Relaxed structures from a DFT study of (CH3)2NNH2 adsorbed on Mo(110) precovered with 2.3 acac per nm²

They can include metastable forms and reference structures, such as a clean host or a free molecule. Learned potentials proposed many of the starting structures, and made any amorphous part.

A slab (C22H36Mo100N2O8), relaxed in rev-vdW-DF2 with the first 50 atoms held:
168
Lattice="13.6343 0 0 -4.5448 12.8545 0 0 0 25" pbc="T T F"
Mo 0 0 6
Mo 2.727 0 6
Mo 5.454 0 6
Mo 8.181 0 6
Mo 10.907 0 6
Mo -0.909 2.571 6
Mo 1.818 2.571 6
Mo 4.545 2.571 6
Mo 7.272 2.571 6
Mo 9.998 2.571 6
Mo -1.818 5.142 6
Mo 0.909 5.142 6
Mo 3.636 5.142 6
Mo 6.363 5.142 6
Mo 9.089 5.142 6
Mo -2.727 7.713 6
Mo 0 7.713 6
Mo 2.727 7.713 6
Mo 5.454 7.713 6
Mo 8.181 7.713 6
Mo -3.636 10.284 6
Mo -0.909 10.284 6
Mo 1.818 10.284 6
Mo 4.545 10.284 6
Mo 7.272 10.284 6
Mo 0.909 1.286 8.226
Mo 3.636 1.286 8.226
Mo 6.363 1.286 8.226
Mo 9.089 1.286 8.226
Mo 11.816 1.286 8.226
Mo 0 3.856 8.226
Mo 2.727 3.856 8.226
Mo 5.454 3.856 8.226
Mo 8.181 3.856 8.226
Mo 10.907 3.856 8.226
Mo -0.909 6.427 8.226
Mo 1.818 6.427 8.226
Mo 4.545 6.427 8.226
Mo 7.272 6.427 8.226
Mo 9.999 6.427 8.226
Mo -1.818 8.998 8.226
Mo 0.909 8.998 8.226
Mo 3.636 8.998 8.226
Mo 6.363 8.998 8.226
Mo 9.089 8.998 8.226
Mo -2.727 11.569 8.226
Mo 0 11.569 8.226
Mo 2.727 11.569 8.226
Mo 5.454 11.569 8.226
Mo 8.181 11.569 8.226
Mo -0.002 0.013 10.437
Mo 1.825 2.544 10.415
Mo 4.546 2.571 10.378
Mo 0.936 5.114 10.447
Mo -1.798 5.152 10.419
Mo -0.002 7.711 10.432
Mo 2.716 7.692 10.424
Mo 5.452 7.704 10.421
Mo 10.876 7.716 10.447
Mo 6.359 12.849 10.403
Mo 5.456 0.004 10.474
Mo 8.196 0.015 10.473
Mo -0.914 2.596 10.479
Mo 7.291 2.592 10.462
Mo 9.999 2.572 10.518
Mo 3.652 5.138 10.479
Mo 9.096 5.144 10.452
Mo 6.368 5.152 10.486
Mo 8.167 7.717 10.463
Mo -3.631 10.272 10.483
Mo -0.909 10.262 10.454
Mo 1.838 10.295 10.451
Mo 4.54 10.286 10.479
Mo 7.282 10.286 10.475
Mo -1.812 12.838 10.493
Mo -0.905 6.397 12.478
Mo 6.281 1.23 12.631
Mo 0.902 1.32 12.591
Mo 0.025 3.81 12.618
Mo 5.468 3.794 12.642
Mo 9.927 6.428 12.567
Mo 1.831 6.469 12.596
Mo 4.542 6.529 12.627
Mo 0.924 8.896 12.593
Mo 3.718 9.033 12.607
Mo 6.426 8.989 12.643
Mo 0.006 11.481 12.596
Mo 8.203 11.616 12.628
Mo -2.694 11.654 12.608
Mo 11.845 1.208 12.66
Mo 9.175 1.306 12.682
Mo 3.609 1.364 12.684
Mo 2.767 3.842 12.684
Mo 8.155 3.826 12.685
Mo 10.916 4.002 12.744
Mo 7.274 6.315 12.665
Mo -1.83 8.939 12.657
Mo 9.148 9.032 12.712
Mo 2.65 11.55 12.681
Mo 5.482 11.644 12.662
O 4.095 10.649 14.059
O -1.259 11.924 14.235
O 8.601 2.647 14.331
O -1.203 3.726 14.309
O 5.793 6.078 14.273
O 3.051 6.342 14.274
O 1.351 11.491 14.347
O 8.694 10.284 14.355
C 4.976 9.585 14.514
C 6.32 10.202 14.471
C 4.944 0.867 14.578
C 10.859 1.976 14.599
C 12.277 2.343 14.612
C 9.917 3.158 14.595
C 4.198 4.225 14.637
C 2.933 4.982 14.636
C 7.582 9.457 14.619
C 1.602 12.844 14.614
C 3.527 0.392 14.672
C 5.588 4.736 14.667
H -0.508 6.575 14.724
N 0.348 8.989 14.804
H 6.351 11.282 14.795
N -1.075 8.618 14.941
H 0.466 9.989 15.055
H 5.087 1.74 15.225
H 10.577 1.163 15.293
H 4.117 3.326 15.256
H -2.164 6.872 15.397
C -1.124 7.217 15.396
H 0.58 2.104 15.516
H 0.913 8.428 15.462
H 1.013 5.16 15.624
H 3.379 8.596 15.578
C -0.473 1.888 15.741
H 9.39 4.938 15.739
H 8.791 8.013 15.655
C 4.43 8.883 15.736
H -1.644 10.512 15.679
H 3.425 12.406 15.689
C 7.074 0.179 15.797
H 7.43 4.721 15.771
C 2.032 4.806 15.838
H 7.052 7.742 15.833
C 7.822 8.523 15.782
H 1.773 0.325 15.913
H 13.053 0.807 15.909
H 7.398 1.225 15.874
C 9.948 3.997 15.862
C 6.395 4.386 15.891
H 4.983 7.954 15.922
C 2.817 0.658 15.976
H -2.806 9.192 15.979
C -1.742 9.46 15.965
H 6.412 3.304 16.076
H 1.958 3.748 16.123
H 10.986 4.252 16.114
H 2.836 1.723 16.244
H -0.689 7.125 16.413
H 4.498 9.54 16.623
H -0.743 2.422 16.673
H 9.507 3.429 16.704
H 2.437 5.371 16.7
H 7.833 9.082 16.736
H 2.01 12.745 16.732
H 3.31 0.097 16.794
H 5.964 4.888 16.779
H -1.293 9.278 16.96
